Crystal  Symmetry  Case  observed  Method  Remark  Result
Y3Co2Zn  P4/mmm  -  -  DFT (PBEsol)  -  a 3.341 Å; lattice parameter c 10.31 Å; ρ_calc 6.487 g/cm^3; avg. NN distance rNN 2.882 Å
CrTe2  Pnnm  -0.5% biaxial strain in the (001) plane  -  MACE-MPA-0 (machine-learned potential)  not the ground state  average volume per atom 26 Å^3/atom
Na4ZnAs2  R-3m  -  -  hybrid DFT (HSE06)  -  ΔEf -0.5 eV atom⁻¹
Pd3Se  Cmcm  -  -  MACE-MPA-0 (machine-learned potential)  -  lowest zone-centre optic mode frequency (negative when imaginary) 28.03 cm^-1
Sr3N2  C2/m  -3% uniaxial strain along [100]  -  DFT (PBEsol)  -  calculated VBM–CBM gap 0.8 eV
perovskite KNiF3  Pm-3m  -  band gap = 6.2 eV (cubic perovskite, approximate value)  hybrid DFT (HSE06)  -  calculated VBM–CBM gap 6.3 eV
RuAsSe  P21/c  -  -  DFT (PBEsol)  -  average electron effective mass 1.58 m0
Cr3Pt5  P4/mmm  -  -  hybrid DFT (HSE06)  -  density of states within about 0.2 eV of the Fermi energy 0.548 states/eV per atom; spin polarization around the Fermi energy 46.46 %; maximum local spin moment 3.522 μ_B
ordered HgS0.5Se0.5  P3m1  -  -  PET-MAD-S 1.6 (machine-learned potential)  -  incompressibility 50 GPa
NdAlSi2  P-3m1  -  -  HISS  -  density of states within about 0.2 eV of the Fermi energy 0.260 states/eV per atom; spin polarization around the Fermi energy 2.20 %; maximum local spin moment 3.020 μ_B
YNiLi  Pmma  -  -  DFT (r2SCAN)  -  ρ_calc 4.063 g/cm^3; avg. NN distance rNN 2.670 Å; a 4.039 Å; length of lattice vector b 3.608 Å
RbMgAgTe2  I-4m2  -  -  hybrid DFT (HSE06)  -  calculated direct gap Eg,dir 2.328 eV
Fe7InN2  Fm-3m  (001)-plane biaxial strain: +1.5%  -  hybrid DFT (HSE06)  -  density of states within about 0.2 eV of the Fermi energy 0.265 states/eV per atom; spin polarization around the Fermi energy -31.45 %; maximum local spin moment 3.131 μ_B
Ni2CuIn4  R-3m  -  -  hybrid DFT (HSE06)  -  ΔEf -0.1 eV atom⁻¹
SrZn2O3  Immm  -  -  vdW-DF-cx  -  shear modulus (VRH average) 60.34 GPa; Young's modulus (Voigt–Reuss–Hill average) 156.2 GPa; Poisson's ratio (Voigt–Reuss–Hill average) 0.295; longitudinal wave velocity of the polycrystalline aggregate 5.901 km s⁻¹; transverse elastic wave velocity in the polycrystal 3.184 km s⁻¹
NaSb3O4Br2  Amm2  -  -  DFT-LDA  -  ΔEf -1.6 eV atom⁻¹
ordered Hf0.5Zr0.5Fe2  F-43m  -  -  DFT (PBEsol)  -  c44 94.50 GPa; maximum local spin moment 1.746 μ_B; Poisson's ratio (Voigt–Reuss–Hill average) 0.306; longitudinal wave velocity of the polycrystalline aggregate 5.357 km s⁻¹; transverse elastic wave velocity in the polycrystal 2.833 km s⁻¹; θD^el 394.0 K
Ag2InSeS2  Cc  -  -  PET-OMAD-S (machine-learned potential)  -  shear modulus (VRH average) 9.02 GPa; Young's modulus (Voigt–Reuss–Hill average) 25.77 GPa; Poisson's ratio (Voigt–Reuss–Hill average) 0.428; longitudinal wave velocity of the polycrystalline aggregate 3.635 km s⁻¹; transverse elastic wave velocity in the polycrystal 1.290 km s⁻¹; θD^el 150.9 K
VFe2Ni5  I4/mmm  -  -  PET-OMat-S (machine-learned potential)  -  c44 128.8 GPa; Poisson's ratio (Voigt–Reuss–Hill average) 0.285; longitudinal wave velocity of the polycrystalline aggregate 5.892 km s⁻¹; transverse elastic wave velocity in the polycrystal 3.229 km s⁻¹; θD^el 478.7 K
Bi2CuAgO4  P-6m2  on the lattice of Y2CuAgO4  -  DFT (r2SCAN)  -  calculated VBM–CBM gap 0.6 eV
PdNiSn4  P4/mmm  uniaxial strain ∥ [001]: +0.75%  -  BLYP  -  density of states within about 0.2 eV of the Fermi energy 0.499 states/eV per atom; strain-induced change in total energy 0.392 meV per atom; axial stress under uniaxial loading (tensile positive) 0.510 GPa
GeSc2Se2Te2  R-3m  -  -  DFT (r2SCAN)  -  average volume per atom 30 Å^3/atom
HgMg6Te7  I-4m2  -  -  DFT (r2SCAN)  -  ρ_calc 4.329 g/cm^3; avg. NN distance rNN 2.800 Å; a 4.587 Å; lattice parameter c 45.19 Å; average distance from the Mg site to its 4 nearest neighbors 2.798 Å
BeHg3S4  P-43m  (001)-plane biaxial strain: +1.2%  -  hybrid DFT (HSE06)  -  calculated VBM–CBM gap 1.3 eV